Compound & Symmetry & Case & Functional & Remark & Result \\
\hline
orthorhombic ordered Mg0.5Zn0.5Se & Pmn2_1 & - & LAK & - & calculated minimum direct energy gap 2.450 eV \\
tetragonal cesium barium bismuth antimonide (Cs2Ba2BiSb) & P-4m2 & - & PBEsol & - & Hill shear modulus 5.34 GPa; isotropic Young's modulus in the Voigt–Reuss–Hill (VRH) scheme 14.51 GPa; elastic constant C11 23.83 GPa; elastic constant C12 16.30 GPa; elastic constant C13 11.22 GPa \\
zinc-blende Sn0.5Ge0.5 & - & under 1 GPa pressure & r2SCAN+D3(BJ) & - & calculated bandgap energy 0.00 eV \\
Zr3BN & R-3 & - & HISS & - & average DOS within approximately ±0.2 eV of the Fermi level 0.507 states/eV per atom \\
orthorhombic titanium oxide (Ti6O) & Cmmm & - & WC & - & average DOS within approximately ±0.2 eV of the Fermi level 0.793 states/eV per atom \\
rhombohedral cadmium zinc selenide (Cd4Zn3Se7) & R3m & - & PBEsol & - & volume 25.6 Å3/atom \\
orthorhombic ordered Sn0.375Si0.125Ge0.5 & Pmm2 & under 3 GPa pressure & PBEsol & - & lowest ω_opt(Γ) (< 0 if imaginary) 28.11 cm-1 \\
monoclinic ordered KGa0.5In0.5O2 & P2/m & - & LDA & doubtful & directionally averaged hole effective mass (harmonic mean) 1.325 m₀ \\